DFT results

Mg2 O4 Si1 (space group #164), (0001) in-plane biaxial strain of -1.6% by PET-MAD-S 1.6 (machine-learned potential) → strain energy E_s 4.298 meV atom⁻¹, average in-plane stress (tensile positive) -4.238 GPa
HgTe (space group F-43m), -2% biaxial strain in the (110) plane by Stillinger-Weber (force field) → strain energy E_s 5.384 meV atom⁻¹, average in-plane stress (tensile positive) -1.284 GPa
hexagonal diamond Si, shear strain of +0.75% between the [0001] and [1-100] directions by modified Tersoff (force field) → strain energy E_s 0.208 meV atom⁻¹, tangential stress 0.445 GPa
Hf5MoCo4 (space group P4/mmm), +4.5% shear strain between [100] and [001] by CHGNet 0.3.0 (machine-learned potential) → strain energy E_s 1.182 meV atom⁻¹, tangential stress 0.472 GPa
Co1 Ti1 (space group #221), (110) in-plane biaxial strain of +1% by MEAM (force field) → strain energy E_s 2.801 meV atom⁻¹, average in-plane stress (tensile positive) 3.524 GPa
As3 Mo2 (space group #12), under biaxial strain of +1.6% in the (001) plane, other dimensions fixed by PET-MAD-S 1.6 (machine-learned potential) → strain energy E_s 7.298 meV atom⁻¹, average in-plane stress (tensile positive) 4.041 GPa
Cl2 Zn1, two-dimensional (2D) nanosheet, under an in-plane biaxial strain of +1.5% by LDA → strain energy E_s 3.251 meV atom⁻¹, avg. in-plane σ_2D (tension > 0) 0.958 N/m
Ag1 Cu2 Ga1 Te4 (space group #121), (001) in-plane biaxial strain of +2% by MACE-MPA-0 (machine-learned potential) → strain energy E_s 3.080 meV atom⁻¹, average in-plane stress (tensile positive) 0.879 GPa
LaCdIn2Al4 (space group P4/mmm), +3% uniaxial strain along [110] by SevenNet-0 (machine-learned potential) → strain energy E_s -1.409 meV atom⁻¹, σ (uniaxial, tension positive) -0.516 GPa
Ba2 Nb1 O6 Tl1 (space group #148), [0001] axis strained uniaxially by -0.8% by MACE-MPA-0 (machine-learned potential) → strain energy E_s 0.422 meV atom⁻¹, σ (uniaxial, tension positive) -1.079 GPa
Br4 Li2 Mg1 (space group #65), uniaxial ε_[010] = +1.6%, ε_⊥ = 0 by SevenNet-0 (machine-learned potential) → strain energy E_s 0.474 meV atom⁻¹, σ (uniaxial, tension positive) 0.378 GPa
S9 Sb2 Si3 (space group #176), (0001) in-plane biaxial strain of +2% by PET-MAD-S 1.6+D3(BJ) (machine-learned potential) → strain energy E_s 3.421 meV atom⁻¹, average in-plane stress (tensile positive) 1.033 GPa
UV2 (space group Fd-3m), +3% uniaxial strain along [001] by MACE-MPA-0 (machine-learned potential) → strain energy E_s 2.505 meV atom⁻¹, σ (uniaxial, tension positive) 1.541 GPa
Ga7 N5 P2 (space group #119), [001] axis strained uniaxially by +2% by GFN1-xTB (tight binding) → strain energy E_s 1.684 meV atom⁻¹, σ (uniaxial, tension positive) 1.641 GPa
Pt3O4 (space group Pm-3n), -1.5% uniaxial strain along [001], other dimensions held by SevenNet-l3i5 (machine-learned potential) → strain energy E_s 2.724 meV atom⁻¹, σ (uniaxial, tension positive) -4.544 GPa
Ag6 Ge1 O8 S1 (space group #141), shear strain of +1.5% between the [100] and [001] directions by r²SCAN → strain energy E_s 0.252 meV atom⁻¹, tangential stress 0.408 GPa
Mg1 Se5 Te2 Zn6 (space group #160), under biaxial strain of +1.6% in the (0001) plane, other dimensions fixed by PET-OMAD-S (machine-learned potential) → strain energy E_s 4.816 meV atom⁻¹, average in-plane stress (tensile positive) 1.907 GPa
chalcopyrite CuBS2, shear strain of +3.38% between the [110] and [001] directions by PBEsol → strain energy E_s 4.201 meV atom⁻¹, tangential stress 2.896 GPa
ScHI2 (space group R3m), +4.5% shear strain between [1-100] and [0001] by PET-OMat-S+D3(BJ) (machine-learned potential) → strain energy E_s 0.804 meV atom⁻¹, tangential stress 0.280 GPa
Heusler TaCo2Al, (110) in-plane biaxial strain of +2% by PBEsol (remark: doubtful) → strain energy E_s 12.16 meV atom⁻¹
Ge5 Si1 V2 W1 (space group #1), uniaxial ε_[010] = -3.6%, ε_⊥ = 0 by r²SCAN (remark: doubtful) → strain energy E_s 19.97 meV atom⁻¹
O1-NiO2, [1-100] axis strained uniaxially by +1.6% by r2SCAN+D3(BJ) → strain energy E_s 2.652 meV atom⁻¹, σ (uniaxial, tension positive) 5.588 GPa
C4 F6 (space group #166), (0001) in-plane biaxial strain of +2% by rVV10 → strain energy E_s 0.673 meV atom⁻¹, average in-plane stress (tensile positive) 0.370 GPa
Mn4NiC2As (space group P-6m2), -0.8% biaxial strain in the (11-20) plane by MACE-MPA-0 (machine-learned potential) → strain energy E_s 0.729 meV atom⁻¹, average in-plane stress (tensile positive) -1.407 GPa
Fe2 Ni9 Pt1 (space group #65), [001] axis strained uniaxially by +3% by EAM (force field) → strain energy E_s 3.561 meV atom⁻¹, σ (uniaxial, tension positive) 3.558 GPa
Bi2 Mg1 O6 (space group #136), uniaxial ε_[110] = +3%, ε_⊥ = 0 by SevenNet-l3i5 (machine-learned potential) → strain energy E_s 8.106 meV atom⁻¹, σ (uniaxial, tension positive) 6.185 GPa
Bi2Ir2O7 pyrochlore, (111) in-plane biaxial strain of +1.5% by PET-OMAD-S (machine-learned potential) → strain energy E_s 5.648 meV atom⁻¹, average in-plane stress (tensile positive) 4.781 GPa
BaGd2Se3 (space group C2/m), -0.8% biaxial strain in the (100) plane by MACE-MPA-0 (machine-learned potential) → strain energy E_s 1.070 meV atom⁻¹, average in-plane stress (tensile positive) -0.756 GPa
C8 Si6 Ta1 V1 (space group #6), [100] axis strained uniaxially by +3% by MACE-MPA-0 (machine-learned potential) → strain energy E_s 9.272 meV atom⁻¹, σ (uniaxial, tension positive) 8.885 GPa
Mn1 Ni5 (space group #189), under biaxial strain of -2.25% in the (0001) plane, other dimensions fixed by HSE06 (remark: doubtful) → strain energy E_s 14.18 meV atom⁻¹, average in-plane stress (tensile positive) -8.745 GPa
Co3 Mn5 Nb3 Zn1 (space group #156), uniaxial ε_[0001] = +1.5%, ε_⊥ = 0 by PET-OMat-S (machine-learned potential) → strain energy E_s 2.636 meV atom⁻¹, σ (uniaxial, tension positive) 4.307 GPa
La3 Mg1 O1 (space group #221), uniaxial ε_[001] = +2%, ε_⊥ = 0 by MACE-MPA-0 (machine-learned potential) → strain energy E_s 2.679 meV atom⁻¹, σ (uniaxial, tension positive) 1.580 GPa